DFT (PBE) predicts that a (111)-oriented surface of Mn in Fm-3m (10.1 Å slab) (remark: doubtful) has an E_vac − E_F of 5.12 eV. In the lab, Mn (I-43m) shows a work function of 4.1 eV (photoelectric).